Computed values

When NaAuSnSe2 in P2/c is calculated with DSH+SOC, the calculated direct gap E_g,dir is 2.276 eV.

We ran DD-RSH-CAM on Sn3S4Se2 in P3m1 and found that its calculated direct gap E_g,dir is 2.284 eV.